- ZnIn2Te4 (I-4), +1.6% biaxial strain in the (001) plane: PET-MAD-S 1.6 (machine-learned potential) ΔE vs. the undeformed cell 2.217 meV/atom, average of the two in-plane principal stresses (tension taken as positive) 0.633 GPa
- S1 Sn3 Te2 (No. 164), under uniaxial strain of +2% in the [0001] direction, other dimensions fixed: SevenNet-0 (machine-learned potential) ΔE vs. the undeformed cell 2.119 meV/atom, σ (uniaxial, tension positive) 1.131 GPa